First-principles data

Within TASK, interstitial-type In defect near the boundary of non-crystalline HfO₂ on non-crystalline In₃GaZn₂O₈ (0.5 Å into the amorphous HfO2 from interface 1, bonded to 5 O at charge +3, bonded to 5 O + 1 Zn at charge +1) (remark: one site in one model; one charge is only metastable; includes a wider rearrangement of the stack; the defect moves or rebonds away from this site; the same calculation in HSE06 missed its lab check) is found to have a (+3/+2) charge transition level above the VBM of amorphous In₃GaZn₂O₈ of 2.55 eV.